First-principles data

Crystal  Symmetry  System  Method  Remark  Calculated band gap [eV]  experimental value
MoC  Cmcm  at 12 GPa  HSE12  -  0.00  MoC (NaCl type, Fm-3m) at ambient pressure: band gap 0 eV (a metal, no gap)
Sn5Si  P-62m  -  r²SCAN  -  0.00  -
AlIn3N4  Pm-3m  -  MVS  -  1.57  -
Pb4S2SeTe  P4mm  +1.5% [100] uniaxial strain  PBEsol  doubtful: the gap is so narrow that the bands may be crossed or inverted  0.10  -